Computed values

1. amorphous In-Ga-Zn oxide (In:Ga:Zn = 1:4:1), O atom (bonded to 2 In and 2 Ga at 1.89 to 2.47 Å), defect-free, quenched sample 8: LAK on r2SCAN geometries (remark: such values missed their lab check; a learned potential made the glass) electric quadrupole coupling constant C_Q of the O-17 nucleus 3.68 MHz
2. nitrogen-vacancy–fluorine complex near the interface of Al2O3-capped GaN(0001), 6.2 Å into the GaN from its (000-1) nitrogen-face interface with Al2O3 (interface 2): HISS (remark: one site in one model; shallow levels aren't counted) equilibrium trap charge state with the Fermi level at E_v of GaN 2 e, stable defect charge state at E_F = E_C of GaN 0.00 e
3. aqueous reaction between the OH⁻ anion and Si(SiH3)3-H (a cluster analogue of silicon) that breaks the Si–H bond, microsolvated by 6 extra waters, 1 mol/L etchant, associative route: ωB97M-V/SMD//B3LYP-D4 (remark: this method missed its lab check) in vacuo electronic energy contribution to the free energy of activation at 25 °C 0.9 kJ/mol, solvation contribution to the Gibbs free energy of activation (implicit solvent, 25 °C) 35.1 kJ/mol, ZPE contribution to ΔG‡ at 25 °C -8.6 kJ/mol, thermal enthalpy contribution to the Gibbs free energy of activation at 25 °C 2.2 kJ/mol, entropic component of the activation free energy (−TΔS, 25 °C) 49.2 kJ/mol
4. Cl-covered Co(0001) (4.8 Cl atoms per nm² on the terrace), etch step *CoCl + *Cl → CoCl2(g) (the Co is an adatom, and takes Cl from the terrace), in-plane supercell area: 0.84 nm2: RPBE//r2SCAN+rVV10 (remark: not checked against measurements; the open-shell product is less sure) net reaction energy after product desorption 1.68 eV, desorption energy of the product molecule 1.60 eV, ΔE_des of the volatile product from its most stable adsorbed configuration located 1.73 eV
5. C2H4NO2⁻ binding to [Ga(C2H4NO2)2(H2O)2]⁺ in water to give [Ga(C2H4NO2)3] with release of 2 H2O, ligand, in any protonation state: glycinate: LC-ωPBE-D3(BJ)/SMD//B3LYP-D4 with no outer waters (remark: the same calculation in ωB97M-V/SMD missed its lab check; the method's mean absolute error on like measurements is 10.4 log units) base-10 logarithm of the binding constant K at 25 °C 18.4
6. hydroxylated β-Ga2O3(010), with 5.8 terminal OH and 5.8 bridging OH per nm², reaction OH* + N2H4 → NHNH2* + H2O (surface group's replacement), 1.37 nm² cell: r2SCAN+rVV10 (remark: not checked against measurements; the barrier may be largely the molecule's release from another site) forward reaction barrier from the adsorbed state 1.15 eV, saddle-point energy relative to the separated reactants -0.41 eV, reverse barrier from the adsorbed products 0.01 eV
7. interstitial H near the interfaces of Hf0.5Zr0.5O2 over SiO2 on Si(001), amorphous SiO2 side, 0.7 Å from Si/SiO2 interface 1 at the upper Si(001) face, +1 charge state bonded to 2 Si, -1 state to 1 Si: HISS (remark: one site in one model; a metastable level in HSE06; its rebonding leaves an atom further out short of a bond; not converged with the cell's size; its depth differs with its charge; the same calculation in HSE06 missed its lab check) defect level (0/-1) above E_V of silicon 1.03 eV
8. aqueous [La(C4H3O6)(H2O)6], tricapped trigonal prismatic, singlet, ligand bound by 1 alcohol O, 1 alcohol OH and 1 carboxyl O, protonated at coordinated alcohol O; ligand, in any protonation state: L-tartrate: B3LYP-D4/C-PCM with 12 explicit outer waters average of the La–O(alcohol) bond lengths 2.487 Å, average La–O bond distance for coordinated carboxy groups 2.563 Å, average lanthanum–alcohol OH bond length 2.810 Å, mean La–O(H2O) bond length 2.698 Å, H-bond count with outer waters (solute as donor) 10, number of H-bonds accepted from outer-shell waters 10
9. clean Si(111)-2×2 with adatoms, reaction GeH3CH3(g) → GeH2CH3* + H* (dissociative adsorption; GeH2CH3 goes to the Si rest atom and H to the Si adatom) at an adatom and the nearest rest atom (bare Si and bare Si), 1.54 nm² cell: r2SCAN+rVV10 ΔZPE‡ (transition state minus adsorbed state) -0.07 eV, zero-point vibrational contribution to the energy of the activated complex, relative to the separated reactants -0.06 eV, zero-point vibrational contribution to ΔE_ads in the pre-reaction state 0.01 eV, change in zero-point energy from the separated reactants to the product 0.05 eV
10. amorphous gallium zinc oxide with an atomic Ga:Zn ratio of 1:2, Zn atom (bonded to 4 O; 3.85 Å from the defect) at an O vacancy holding one H (charge +1; as H on metal; the missing O was bonded to 1 Ga and 2 Zn; nearest metals Ga at 1.8 Å, Zn at 1.9 Å, Zn at 2.6 Å, Zn at 3.4 Å and Ga at 3.4 Å): DFT (r2SCAN) (remark: not checked against measurements; a learned potential made the glass; without the cell's charged background, about 0.2 eV higher per unit of positive charge; with the core hole its sign may differ) Zn 1s BE shift (initial state only) vs. mean Zn BE of the defect-free film -0.15 eV, Zn 1s binding energy shift in the initial-state approximation, relative to the same atom without the defect 0.05 eV
11. theta-Al2O3 [C2/m], V_Al-Ga_Al complex, charge -2, spin 1/2, on the Al site with 4 O at a mean 1.77 Å and the Al site with 4 O at a mean 1.77 Å, about C1 symmetry, nucleus: Al with 6 O at 1.84 to 1.97 Å, part of the defect, 3.54 Å from the atom with the most spin: PBEsol on HSE06 geometries ²⁷Al C_Q 5.58 MHz, N↑ − N↓ in the atom's Voronoi cell 0.000 electrons
12. F-covered 4H-SiC(11-20) (bare starting surface, 7.5 F nm⁻²), reaction F(g) → F(surface), in-plane supercell area: 1.07 nm2: HSE06//r2SCAN+rVV10 (remark: r2SCAN+rVV10 missed its lab check on metals) mean energy change of the reaction on going from zero to this coverage -5.27 eV